Compound	Space group	Case	Functional	Result
WPd₄Au	Pmmm, orthorhombic	-	EAM (force field)	polycrystalline shear modulus in the Voigt-Reuss-Hill approximation 32.07 GPa; VRH-averaged elastic modulus E 90.82 GPa; Poisson's ratio νH in the Hill approximation 0.416; longitudinal sound speed in the polycrystalline material 3.969 km s⁻¹; transverse elastic wave velocity in the polycrystal 1.505 km s⁻¹; Debye temperature (elastic) 202.7 K
(0001) VNi₃ surface	P6₃/mmc, hexagonal	8.2 Å slab	r²SCAN	density of electronic states g(E) within roughly 0.2 eV on either side of the Fermi level 0.904 states/eV per atom